DFT-r2SCAN predicts that Si: the Si(001) surface with 1 As, 1 P and 3 H added, structure 93a416 has an energy relative to the starting structure of -4.51 eV.